formula  space group  method  span between the two doping limits [eV]
NaMgAl2SbTe3  Cm  derived from HSE06, and from the study of doping limits (r2SCAN+rVV10, against HSE06's band edges)  0.79